{"compound": "nickel adatom on ruthenium (0001)", "method": "transition-state theory on RPBE with r²SCAN+rVV10's prefactor", "remark": "the same calculation in r2SCAN+rVV10 missed its lab check on barriers", "site-to-site jump frequency per path along the easiest direction at 25 °C [s⁻¹]": 4.3e+08, "site-to-site jump frequency per path along the easiest direction at 100 °C [s⁻¹]": 2.7e+09, "site-to-site jump frequency per path along the easiest direction at 250 °C [s⁻¹]": 2.1e+10, "site-to-site jump frequency per path along the easiest direction at 400 °C [s⁻¹]": 6.7e+10}
{"compound": "the aqueous reaction H3PO4 + Si(OH)2(OSiH3)(CH2SiH3) → Si(OH)2(CH2SiH3)(OP(O)(OH)2) + SiH3(OH)", "system": "undissociated molecules at 1 mol/L in pure water, no explicit solvent", "method": "LC-ωPBE-D3(BJ)/SMD//B3LYP-D4", "remark": "checked against only a few measurements", "ΔG at 25 °C [kJ mol⁻¹]": 7.1}